LDA predicts that Ga3AlN4 (space group P3m1) (+0.5% biaxial strain in the (0001) plane) has an average volume per atom of 11.0 Å³/atom.
r²SCAN gives SrLaCuO$_4$ (space group I4mm) (ε$_{biax}$ = +3% in the (001) plane) an average volume per atom of 13.6 Å³/atom.